Calculated properties

crystal; symmetry; system; functional; result
Hf3TiO8; I-42m; Gd on Hf's site, site 2a at 0 0 0, in the growth that favours it most; r2SCAN with HSE06 band edges; formation energy in the -1 charge state with the Fermi level at the valence band maximum 2.55 eV
SnMgCu2Te4; I-4, #82; antimony-for-tin substitution; HSE06; "donor level (+/0) above Ev 0.26 eV; donor level (+/0) below Ec 0.45 eV"